Simulation summary

* BaAlGaSiSe6 (P1): PBEsol+D3 (remark: doubtful: it includes the strain energy of another functional's geometry) ΔH_mix relative to BaGa2SiSe6 (P1) and BaAl2SiSe6 (P1) 1.532 meV/atom